DFT results

Formula  Method  Valence band offset E$_{v}$(CaB$_{2}$O$_{4}$) − E$_{v}$(ZrCoBi) [eV]  Conduction band offset E$_{c}$(CaB$_{2}$O$_{4}$) − E$_{c}$(ZrCoBi) [eV]
Pbcn CaB2O4(101) on F-43m ZrCoBi(100)  r²SCAN+rVV10 with HSE06 band edges  -4.32  1.61